According to PBEsol, Ca4SeSF4 (C2/m) has a VRH shear modulus G of 38.75 GPa, a Hill-averaged Young's modulus of 97.71 GPa, a Γ-point frequency of the computational cell's topmost phonon branch of 319.0 cm-1, a Ca₂SF₂–Ca₂SeF₂ mixing energy (P3̄m1 endmembers as reference) of 4.063 meV atom⁻¹, a νH of 0.261 and an aggregate compressional wave velocity VP of 6.021 km/s.
At the PBEsol level, rock-salt ZrN (Fm-3m) (-2.4% biaxial strain in the (111) plane) shows a lowest zone-centre optic mode frequency (negative when imaginary) of 520.6 cm-1.
At the PBEsol level, BaPO₃ (R3m) shows a lowest zone-centre optic mode frequency (negative when imaginary) of -31.40 cm-1.
At the PET-OMat-S (machine-learned potential) level, Au₂HgSiTe₄ (I4̄2m) shows an atomic volume of 32.0 Å³ per atom.
According to HSE06, the gold silver antimonide AuAg₄Sb (P2/m) has a N(E) within ~0.4 eV of EF of 0.238 states/eV per atom.
At the PBEsol level, Sn₃Ge₃Pb₂ (R3m) shows a lowest zone-centre optic mode frequency (negative when imaginary) of 24.82 cm-1.
At the GW (G0W0@r²SCAN) level, HfSSe (P3m1) (-1.5% (0001) biaxial strain) shows a theoretical E_gap of 1.42 eV.
According to PBEsol, Zn₄SeS₂Te (Cm) has an atomic volume of 22.1 Å³ per atom.
At the LDA level, Zr4CN3 (R-3m) shows a N(E) within ~0.2 eV of EF of 0.290 states/eV per atom.
According to PET-OMat-S (machine-learned potential), the strontium calcium telluride Sr₄CaTe₅ (I4/mmm) has a heat of formation of -1.72 eV atom⁻¹.
According to LAK, the lithium silver zinc bromide LiAgZnBr₄ (I4̄) (remark: doubtful: it includes the strain energy of another functional's geometry) has an Ag₂ZnBr₄–Li₂ZnBr₄ mixing energy (I4̄ endmembers as reference) of 3.608 meV atom⁻¹.
According to TPSS, GaAl₃Sb₃As (Pm) has a theoretical E_gap of 0.40 eV.
At the HSE06 level, the lutetium zirconium sulfide Lu₂Zr₂S₇ (Fd3̄m) shows a theoretical minimum direct band gap of 1.351 eV.
At the r²SCAN+rVV10 level, Li₂ZnSnSe₂Te₂ (C2) shows a harmonic average of the effective mass of holes over crystal directions of 0.482 m0.
According to LDA, SnSTe (P63mc) has a heat of formation of -0.24 eV atom⁻¹.
At the PET-OMAD-S (machine-learned potential) level, Ir₃SnPb₂ intermetallic (R32) shows a VRH shear modulus G of 42.00 GPa, a Hill-averaged Young's modulus of 114.8 GPa, a Γ-point frequency of the computational cell's topmost phonon branch of 183.4 cm-1, an IrSn–IrPb mixing energy (P63/mmc endmembers as reference) of 6.068 meV atom⁻¹, a νH of 0.366 and an aggregate compressional wave velocity VP of 3.620 km/s.
According to r2SCAN, TlAsF₄ (C2) has a c lattice constant of 6.306 Å, a mass density of 5.257 g/cm3, a mean nearest-neighbor separation of 1.988 Å and a β (conventional cell) of 108.8 deg.
At the PET-OMAD-S (machine-learned potential) level, Ba₂Cu₂STe₂ (C2/m) shows a VRH shear modulus G of 15.69 GPa, a Hill-averaged Young's modulus of 41.91 GPa, a Γ-point frequency of the computational cell's topmost phonon branch of 268.3 cm-1, a νH of 0.336, an aggregate compressional wave velocity VP of 3.218 km/s and a polycrystalline shear wave velocity of 1.601 km/s.
According to TM, SnGe₅C₂ (R3m) (-1.5% (0001) biaxial strain) has a N(E) within ~0.2 eV of EF of 0.108 states/eV per atom.
According to PBEsol, the barium calcium antimonide BaCaSb (P4/nmm) (remark: doubtful: the average over energy may be far from the value at the Fermi level itself, and can even change the other way) has a N(E) within ~0.4 eV of EF of 1.160 states/eV per atom.
According to r2SCAN, Ba₄H₄At₃I (I4mm) (remark: without LO-TO splitting) has a highest Γ-point phonon frequency of 819 cm-1.
According to HSE06, ZrGeC₂ (P3m1) has a theoretical minimum direct band gap of 1.966 eV and a harmonic average of the effective mass of holes over crystal directions of 1.061 m0.
At the MN15-L level, the cobalt manganese nickel boride Co₂MnNiB₂ (Fmm2) (remark: doubtful) shows a total magnetic moment per atom of 0.22 Bohr magnetons per atom.
At the r2SCAN level, Zr4CuAg (P4/mmm) shows an atomic volume of 20.3 Å³ per atom.
At the HSE06 level, RuAl₃ intermetallic (Pmmn) (in the AgAl₃ lattice) shows a N(E) within ~0.2 eV of EF of 0.471 states/eV per atom.
At the PBEsol level, RaCd2Sb2 (P-3m1) (at 2 GPa) shows a lowest zone-centre optic mode frequency (negative when imaginary) of 39.26 cm-1.
At the r2SCAN level, KRbAuBr₃I (Pm) shows an atomic volume of 37.9 Å³ per atom.
According to SCAN+rVV10, Ga₃B₂P₃Sb₂ (R3m) (-0.5% (0001) biaxial strain) has a N(E) within ~0.2 eV of EF of 0.110 states/eV per atom.
According to WC, MgV2Rh3 (P4/mmm) has a N(E) within ~0.2 eV of EF of 1.163 states/eV per atom and a maximum atom-resolved spin moment of 0.000 μ_B.
At the r²SCAN+SOC level, SrCaRu2P2 (Imma) (remark: doubtful: it includes the strain energy of another functional's geometry) shows a SrRuP–CaRuP mixing energy (P4/nmm endmembers as reference) of -0.101 meV atom⁻¹.
According to PET-OMat-S (machine-learned potential), TlCu₂Bi intermetallic (Pmmn) has a VRH shear modulus G of 16.15 GPa, a Hill-averaged Young's modulus of 44.31 GPa, a νH of 0.372, an aggregate compressional wave velocity VP of 2.746 km/s, a polycrystalline shear wave velocity of 1.239 km/s and an elastic Debye temperature θD of 150.0 K.
According to HSE06, MgCu₂ZnGa₂ intermetallic (P3̄m1) has a heat of formation of -0.08 eV atom⁻¹.